crystal, symmetry, method, result, observed
rhombohedral Al7As4Sb3, R3, DFT (r2SCAN), density 3.969 g/cm³; mean distance to the nearest neighbour 2.509 Å; lattice constant a 11.01 Å; lattice constant c 10.20 Å; mean distance from the Al site to its 4 nearest neighbours 2.553 Å, -
trigonal Hf2TiAl3C2, P3m1, DFT-PBEsol, density 7.208 g/cm³; mean distance to the nearest neighbour 2.321 Å; lattice constant a 3.075 Å; lattice constant c 14.34 Å; mean distance from the Al site to its 3 nearest neighbours 2.067 Å, -
rhombohedral Sc5SeO4, R-3m, DFT (r2SCAN), density 4.831 g/cm³; mean distance to the nearest neighbour 2.285 Å; lattice constant a 3.266 Å; lattice constant c 41.04 Å; mean distance from the O site to its 6 nearest neighbours 2.257 Å, -
AsS, P-3m1, r²SCAN+D3(BJ), density 4.253 g/cm³; mean distance to the nearest neighbour 2.514 Å; lattice constant a 3.609 Å; lattice constant c 22.22 Å; mean distance from the As site to its first shell of neighbours 2.559 Å, "AsS (realgar, P21/c): density 3.56 g/cm³"
tetragonal Ag3CuTl4Te8, P-4, DFT (r2SCAN), density 6.739 g/cm³; mean distance to the nearest neighbour 2.747 Å; lattice constant a 6.469 Å; lattice constant c 13.11 Å; mean distance from the Tl site to its 4 nearest neighbours 2.905 Å, -
tetragonal TiFe3Cd2, P4/mmm, DFT-PBEsol, density 8.454 g/cm³; mean distance to the nearest neighbour 2.615 Å; lattice constant a 3.025 Å; lattice constant c 9.452 Å; mean distance from the Cd site to its 8 nearest neighbours 2.746 Å, -
orthorhombic CePtIn2, Cmcm, DFT-PBEsol, density 10.68 g/cm³; mean distance to the nearest neighbour 2.830 Å; lattice constant a 4.577 Å; lattice constant b 10.50 Å; lattice constant c 7.310 Å; mean distance from the Pt site to its 9 nearest neighbours 2.913 Å, -
SrPd2GaP, I4mm, DFT (r2SCAN), density 7.064 g/cm³; mean distance to the nearest neighbour 2.633 Å; lattice constant a 4.333 Å; lattice constant c 10.04 Å; mean distance from the Ga site to its 5 nearest neighbours 2.536 Å, -
monoclinic Si6S5, C2/m, DFT-PBEsol, density 2.457 g/cm³; mean distance to the nearest neighbour 2.204 Å; lattice constant a 5.781 Å; lattice constant b 13.18 Å; lattice constant c 5.833 Å; β of the conventional cell 90.98 °, -
orthorhombic Sc2Fe2Zn, Immm, DFT (r2SCAN), density 5.336 g/cm³; mean distance to the nearest neighbour 2.521 Å; lattice constant a 4.045 Å; lattice constant b 5.200 Å; lattice constant c 7.901 Å; mean distance from the Fe site to its first shell of neighbours 2.291 Å, -
rhombohedral CaYPTe, R3m, DFT-PBEsol, density 4.536 g/cm³; mean distance to the nearest neighbour 2.894 Å; lattice constant a 4.159 Å; lattice constant c 21.08 Å; mean distance from the Y site to its 6 nearest neighbours 2.942 Å, -
monoclinic PS2, C2/m, HSE06+D3, density 2.461 g/cm³; mean distance to the nearest neighbour 2.069 Å; lattice constant a 12.20 Å; lattice constant b 3.516 Å; lattice constant c 6.623 Å; β of the conventional cell 115.4 °, -